PBEsol run on ZrNbN2 [P4/mmm, no. 123], under biaxial strain of +1% in the (001) plane finished: electronic density of states near the Fermi level (within about 0.2 eV) = 0.445 states/eV per atom, energy relative to the unstrained structure = 4.379 meV atom⁻¹, mean biaxial stress (tension positive) = 6.386 GPa
PBE run on α-chromium finished: electronic density of states near the Fermi level (within about 0.2 eV) = 0.709 states/eV per atom, mean Fermi speed = 5.251 10⁵ m/s, modulus of rigidity (Hill average) = 128.4 GPa, polycrystalline Young's modulus (Hill) = 331.6 GPa, elastic constant C11 = 517.9 GPa, elastic constant C12 = 137.2 GPa; vs observed: shear modulus = 117 GPa (bcc), Young's modulus = 279 GPa (300 K, bulk), C11 = 339.8 GPa (bcc, 298 K), C12 = 68 GPa (cubic, single crystal, 298 K, adiabatic)